First-principles data

r2SCAN-D4//ωB97X-D3(BJ) gives WO(OH)3Cl + H2O → WO(OH)4 + HCl (gas-phase protonolysis) (remark: the same calculation in ωB97M-V missed its lab check on activation energies; the saddle lies below the separated products) an activation enthalpy at 298 K (from separated reactants, singlet path) of -12.0 kJ/mol. PW6B95-D3(BJ)//ωB97X-D3(BJ) gives the gas-phase protolysis MoH2(EtCp)2 + HCl → MoH(EtCp)2Cl + H2 (remark: the same calculation in ωB97M-V missed its lab check on activation energies) an activation enthalpy at 298 K (from separated reactants, singlet path) of 92.9 kJ/mol. PW6B95-D3(BJ)//ωB97X-D3(BJ) gives the gas-phase ligand exchange Nb(N(CH3)2)5 + Al(CH3)3 → Nb(N(CH3)2)4(CH3) + Al(N(CH3)2)(CH3)2 (remark: not checked against measurements; the saddle lies below the separated products) an activation enthalpy at 298 K (from separated reactants, singlet path) of -40.1 kJ/mol. PBE0-D3(BJ)//ωB97X-D3(BJ) predicts that the gas-phase reaction HfCp2Cl2 + cyclo[NHSiH2NHSiH2] → Hf(NHSiH2NHSiH2(cyclo[CHCHCHCHCH]))CpCl2 (second reactant: a molecular model of a silazane ring of two Si; surface modeled: silicon nitride) (remark: not checked against measurements; another of the model's groups binds in the highest saddle, which may lie too low; a structure keeps a stray imaginary mode; part of the path wasn't followed, so the barrier may be higher) has an activation enthalpy at 298 K (from separated reactants, singlet path) of 61.4 kJ/mol. PBE0-D3(BJ)//ωB97X-D3(BJ) gives gas-phase Ir(Me-amd)(CO)2 + NH2 -> Ir(CH3NC(CH2)NCH3)(CO)2 + NH3 (Me-amd: N,N'-dimethylacetamidinate) (remark: the same calculation in ωB97M-V missed its lab check on activation energies) an activation enthalpy at 298 K (from separated reactants, doublet path) of 11.5 kJ/mol. PBE0-D3(BJ)//ωB97X-D3(BJ) predicts that the gas-phase protolysis PtF6 + N2H4 → Pt(NH2NH)F5 + HF (remark: the same calculation in ωB97M-V missed its lab check on activation energies; strong spin-orbit coupling is left out) has an activation enthalpy at 298 K (from separated reactants, triplet path) of -180.1 kJ/mol. PBE0-D3(BJ)//ωB97X-D3(BJ) gives the gas-phase abstraction Sc(acac)3 + OH → Sc(CH3C(O)CHC(CH2)O)(acac)2 + H2O (acac: acetylacetonate) (remark: the same calculation in ωB97M-V missed its lab check on activation energies) an activation enthalpy at 298 K (from separated reactants, doublet path) of -29.1 kJ/mol. r2SCAN-D4//ωB97X-D3(BJ) gives the vapor-phase ligand metathesis of SiH2I2 with SiCl4 giving SiHClI2 and SiHCl3 (remark: not checked against measurements) an activation enthalpy at 298 K (from separated reactants, singlet path) of 166.3 kJ/mol. ωB97M-V//ωB97X-D3(BJ) predicts that the abstraction reaction Sn(CH3)4 + O → Sn(CH2)(CH3)3 + OH in the gas phase (remark: this method missed its lab check on activation energies) has an activation enthalpy at 298 K (from separated reactants, triplet path) of 16.3 kJ/mol. r2SCAN-D4//ωB97X-D3(BJ) predicts that the gas-phase ligand exchange ReF6 + SiCl4 → ReClF5 + SiCl3F (remark: not checked against measurements; strong spin-orbit coupling is left out) has an activation enthalpy at 298 K (from separated reactants, doublet path) of 115.5 kJ/mol. ωB97M-V//ωB97X-D3(BJ) predicts that the vapor-phase ligand metathesis of SiH2ClCH2CH3 with Zn(C2H5)2 giving SiH2(CH2CH3)2 and Zn(C2H5)Cl (remark: not checked against measurements) has an activation enthalpy at 298 K (from separated reactants, singlet path) of 91.1 kJ/mol. r2SCAN-D4//ωB97X-D3(BJ) (ωB97X-V for some structures) predicts that the gas-phase ligand exchange MoF5 + SiH3N(CH3)2 → Mo(N(CH3)2)F4 + SiH3F (remark: not checked against measurements) has an activation enthalpy at 298 K (from separated reactants, doublet path) of -67.3 kJ/mol. ωB97M-V//ωB97X-D3(BJ) predicts that the gas-phase protolysis TaH3Cp2 + N2H4 → TaH3(NH2NH)Cp + CpH (remark: this method missed its lab check on activation energies) has an activation enthalpy at 298 K (from separated reactants, singlet path) of 136.5 kJ/mol. r2SCAN-D4//ωB97X-D3(BJ) predicts that MoI4 + HCl → MoClI3 + HI (gas-phase protonolysis) (remark: the same calculation in ωB97M-V missed its lab check on activation energies; part of the path wasn't followed, so the barrier may be higher) has an activation enthalpy at 298 K (from separated reactants, triplet path) of 39.3 kJ/mol. r2SCAN-D4//ωB97X-D3(BJ) gives the gas-phase ligand exchange YCl3 + SiH2I2 → YCl2I + SiH2ClI (remark: not checked against measurements) an activation enthalpy at 298 K (from separated reactants, singlet path) of 7.3 kJ/mol. PBE0-D3(BJ)//ωB97X-D3(BJ) gives the gas-phase protolysis Pt(CH3O)(MeCp)(CH3)2 + CH3OH → Pt(CH3O)2(MeCp)(CH3) + CH4 (remark: the same calculation in ωB97M-V missed its lab check on activation energies; part of the path wasn't followed, so the barrier may be higher) an activation enthalpy at 298 K (from separated reactants, singlet path) of 148.4 kJ/mol. ωB97M-V//ωB97X-D3(BJ) gives the gas-phase reaction Ru(CH2CHCH2)2(COD) + Si2H6 → RuH(CH2CHCH2)(COD) + CH2CHCH2SiH2SiH3 (cod: 1,5-cyclooctadiene) (remark: not checked against measurements) an activation enthalpy at 298 K (from separated reactants, singlet path) of 107.6 kJ/mol. ωB97M-V//ωB97X-D3(BJ) predicts that the gas-phase protolysis Ta(CH3)2(NH2)Cl2 + NH3 → Ta(CH3)(NH2)2Cl2 + CH4 (remark: this method missed its lab check on activation energies) has an activation enthalpy at 298 K (from separated reactants, singlet path) of 52.5 kJ/mol. ωB97M-V//ωB97X-D3(BJ) predicts that SiH2ClCH3 + H2 → SiH3Cl + CH4 (gas-phase protonolysis) (remark: this method missed its lab check on activation energies) has an activation enthalpy at 298 K (from separated reactants, singlet path) of 276.0 kJ/mol. ωB97M-V//ωB97X-D3(BJ) predicts that GeCl(OCH3)3 + CH3OH → Ge(OCH3)4 + HCl (gas-phase protonolysis) (remark: this method missed its lab check on activation energies) has an activation enthalpy at 298 K (from separated reactants, singlet path) of 47.4 kJ/mol. ωB97M-V//ωB97X-D3(BJ) predicts that the gas-phase protolysis NbF5 + HBr → NbBrF4 + HF (remark: this method missed its lab check on activation energies; the saddle lies below the separated products) has an activation enthalpy at 298 K (from separated reactants, singlet path) of 28.8 kJ/mol. PBE0-D3(BJ)//ωB97X-D3(BJ) predicts that the gas-phase oxidative addition Ru(cod)(CO)2 + H2O → RuH(cod)(OH)(CO)2 (cod: 1,5-cyclooctadiene) (remark: the same calculation in ωB97M-V missed its lab check on activation energies) has an activation enthalpy at 298 K (from separated reactants, singlet path) of 81.9 kJ/mol. PBE0-D3(BJ)//ωB97X-D3(BJ) predicts that the gas-phase reaction Mo(cyclo[CH2CHCHCHCHCHCH])(CO)2 + Si(OH)(OSiH3)3 → MoH(OSi(OSiH3)3)(cyclo[CH2CHCHCHCHCHCH])(CO)2 (second reactant: a molecular model of a lone silanol; surface modeled: silica) (remark: not checked against measurements) has an activation enthalpy at 298 K (from separated reactants, singlet path) of -18.4 kJ/mol. PBE0-D3(BJ)//ωB97X-D3(BJ) predicts that the gas-phase EtCp protonolysis (EtCp)Rh(CO)2 + PH3 → Rh(PH2)(CO)2 + EtCpH (EtCpH: 1-ethylcyclopentadiene) (remark: the same calculation in ωB97M-V missed its lab check on activation energies; the saddle lies below the separated products) has an activation enthalpy at 298 K (from separated reactants, singlet path) of 64.6 kJ/mol.